Calculated properties

Crystal; Case; Theory; Remark; Energy of molecular adsorption, with negative values meaning bound [eV]
clean (111) surface of copper; "tetrakis(ethylmethylamido)hafnium adsorbed on a full inhibitor layer of acetylacetone (enol) (bound by Hacac → C5H7O2* + ½ H2; 2.7 per nm²), less one molecule per cell,, in-plane cell area 1.48 nm²"; rev-vdW-DF2//r2SCAN+rVV10; not checked against measurements; -0.97
OH-terminated amorphous SiO2 (4.1 OH nm⁻²); "RuO4 adsorbed on a full inhibitor layer of butylphosphonic acid (bound by BuPO3H2 + OH* → PC4H10O3* + H2O; 3.4 per nm²), in-plane cell area 1.45 nm²"; r2SCAN+rVV10; "not checked against measurements; one patch of a glass that a learned potential made; the slab has a lower form"; -0.72
a-Si3N4 with 4.3 NH2/nm² and 4.3 NH/nm²; "tetrakis(tert-butoxo)hafnium adsorbed on a full inhibitor layer of acetic acid (bound by AcOH + NH2* → C2H3O2* + NH3; 4.3 per nm²), less one molecule per cell,, in-plane cell area 1.16 nm²"; optB88-vdW//r2SCAN+rVV10; "not checked against measurements; crowded by its periodic images; one patch of a glass that a learned potential made; the slab has a lower form"; -1.59
bare Ru(0001); "bis(2,4-dimethylpentadienyl)ruthenium adsorbed on a full inhibitor layer of (dimethylamino)trimethylsilane (bound by SiMe3(NMe2) → SiC5H14N* + ½ H2; 1.9 per nm²), 1.57 nm² cell"; rev-vdW-DF2//r2SCAN+rVV10; not checked against measurements; -0.15